DFT results

At the DFT (r2SCAN) level, KIO4 (I41/a) shows a mass of O₂ liberated in step 1 per unit mass of starting material of 7.0 %.

According to DFT (r2SCAN), hexagonal ordered Rb₀.₅Na₀.₅O (P6₃/mmc) has a mass of O₂ liberated in step 1 per unit mass of starting material of 5.7 %.

At the r²SCAN+U level, tetragonal lithium barium nickel oxide LiBa₂NiO₄ (I-4) shows a mass of O₂ liberated in step 1 per unit mass of starting material of 2.0 %.

According to DFT (r2SCAN), tetragonal lithium strontium lead oxide Li₂SrPbO₄ (I-42m) has a mass of O₂ liberated in step 1 per unit mass of starting material of 1.7 %.

At the DFT (r2SCAN) level, orthorhombic potassium lead actinium oxide KPb₂AcO₆ (Pmn2₁) shows a mass of O₂ liberated in step 1 per unit mass of starting material of 1.0 %.

At the DFT (r2SCAN) level, rock-salt cobalt(II) oxide (Fm-3m) shows a mass of O₂ liberated in step 1 per unit mass of starting material of 21.4 %.

According to DFT (r2SCAN), orthorhombic lithium lanthanum nickel oxide LiLa₂NiO₅ (Ima2) has a mass of O₂ liberated in step 1 per unit mass of starting material of 1.7 %.

According to DFT (r2SCAN), Ba2CaBiO6 (Fm-3m) has a mass of O₂ liberated in step 1 per unit mass of starting material of 1.3 %.

According to DFT (r2SCAN), VO2 (P21/c) (species: O2, start: crystal) has a mass of O₂ liberated in step 1 per unit mass of starting material of 2.9 %.

According to DFT (r2SCAN), rhombohedral thallium radium protactinium oxide TlRa₂PaO₆ (R-3) has a mass of O₂ liberated in step 1 per unit mass of starting material of 2.4 %.

At the DFT (r2SCAN) level, tetragonal barium silver oxide BaAgO₂ (P4/mmm) shows a mass of O₂ liberated in step 1 per unit mass of starting material of 2.9 %.

According to DFT (r2SCAN), monoclinic Bi₂B₃O₆(PO₄) (C2) has a mass of O₂ liberated in step 1 per unit mass of starting material of 3.7 %.

According to DFT (r2SCAN), tetragonal Ni₄CoO₄(PO₄) (I-4m2) (species: O2, start: crystal) has a mass of O₂ liberated in step 1 per unit mass of starting material of 2.5 %.

At the r²SCAN+U level, orthorhombic K₃CoO₂(O₂) (Pmmm) (species: O2, start: crystal) shows a mass of O₂ liberated in step 1 per unit mass of starting material of 3.3 %.

According to DFT (r2SCAN), Sr2ReO5 (C2/m) has a mass of O₂ liberated in step 1 per unit mass of starting material of 1.4 %.

At the DFT (r2SCAN) level, monoclinic rubidium thallium oxide Rb₅TlO₄ (P2₁/m) shows a mass of O₂ liberated in step 1 per unit mass of starting material of 2.3 %.

According to a search for the first decomposition (r²SCAN+U), in part estimated by learned potentials, orthorhombic rubidium barium chromium oxide RbBaCrO₄ (Ama2) has a mass of O₂ liberated in step 1 per unit mass of starting material of 2.5 %.

At the DFT (r2SCAN) level, K2NiF4-type Sr₂ZrO₄ shows a mass of O₂ liberated in step 1 per unit mass of starting material of 4.8 %.

According to DFT (r2SCAN), triclinic radium silver oxide Ra₂AgO₃ (P-1) has a mass of O₂ liberated in step 1 per unit mass of starting material of 2.6 %.

At the DFT (r2SCAN) level, Ag2O3 (Fdd2) shows a mass of O₂ liberated in step 1 per unit mass of starting material of 6.1 %.

At the r²SCAN+U level, cubic barium nickel rhodium oxide Ba₂NiRhO₆ (Fm-3m) (species: O2, start: crystal) shows a mass of O₂ liberated in step 1 per unit mass of starting material of 1.5 %.

At the DFT (r2SCAN) level, hexagonal NaRa₂IO₆ (P6₃/mmc) shows a mass of O₂ liberated in step 1 per unit mass of starting material of 9.2 %.

According to r²SCAN+U, tetragonal radium neodymium iron oxide RaNd₂FeO₅ (I4/mcm) has a mass of O₂ liberated in step 1 per unit mass of starting material of 2.5 %.

According to DFT (r2SCAN), orthorhombic barium yttrium copper oxide BaYCu₂O₅ (Cmcm) has a mass of O₂ liberated in step 1 per unit mass of starting material of 1.7 %.